Calculated properties

* RhIn4 (#10), neutral In self-interstitial (In_i), 30-atom cell: DFT (PBEsol) density of states within about 0.4 eV of the Fermi energy 0.492 states/eV per atom